DFT results

| Crystal | System | Functional | Remark | ε(+2/0) − E_VBM, a-Si3N4 [eV] |
|---|---|---|---|---|
| N vacancy–Cl complex in the interface region of SiO2 on Si3N4 | 1.1 Å into the amorphous SiO2 from interface 1 | r2SCAN meta-GGA | one site in one model; the same calculation in HSE06 missed its lab check | 1.42 |